* Cs2AlCl5 (I4mm): DFT (r2SCAN) mean atomic volume 34.5 Å^3/atom
* AgAuZr2 (P4/mmm, #123): DFT (r2SCAN) mean atomic volume 19.7 Å^3/atom
* PbAuAs (P3m1, #156): rMS-RPBEl (remark: doubtful) average band velocity magnitude at E_F 9.943 10⁵ m/s
* La2AgAl7 (P4mm): PET-OMAD-S (machine-learned potential) formation energy -0.33 eV/atom
* Ni4CoMn (Pmm2, #25): DFT (PBEsol) D(E) averaged from about 0.4 eV below to about 0.4 eV above E_F 1.441 states/eV per atom, spin polarization ratio near the Fermi energy -16.30 %, maximum phonon frequency at Γ (simulation cell) 313.6 1/cm, maximum site-projected spin moment 2.335 Bohr magnetons
* RhTa5 (P4/mmm, #123), -2% biaxial strain in the (001) plane: r2SCAN+SOC D(E) averaged from about 0.2 eV below to about 0.2 eV above E_F 0.762 states/eV per atom, average of the two in-plane principal stresses (tension taken as positive) -6.141 GPa
* caesium auride (Cmcm, #63): vdW-DF-cx formation energy -0.34 eV/atom
* Ga2AgSc (P4/mmm, #123): MACE-MPA-0 (machine-learned potential) formation energy -0.40 eV/atom